Task: estimate the r²SCAN result for B2 RuAl.
Answer: density of states within about 0.2 eV of the Fermi level 0.758 states/eV per atom, mean Fermi velocity 5.804 10⁵ m/s, Drude plasma energy (mean over directions) 8.023 eV and resistivity times mean free path, ρλ (mean over directions) 5.566 10⁻¹⁶ Ω m²

Q: What does GGA-PBEsol give for Ta3HfC4 in I4/mmm?
A: The density is 14.25 g/cm³, the mean distance to the nearest neighbour is 2.233 Å, the lattice constant a is 4.475 Å, the lattice constant c is 8.953 Å and the mean distance from the Hf site to its 6 nearest neighbours is 2.242 Å.

Q: What does GGA-PBEsol give for CaCu2Si2 in I4/mmm, tetragonal (remark: without LO-TO splitting)?
A: The highest zone-center phonon frequency is 406 cm⁻¹.

Task: estimate the r²SCAN result for RuWMo2 in Fm-3m, cubic (at the lattice parameters of TaWMo2).
Answer: calculated band gap 0.00 eV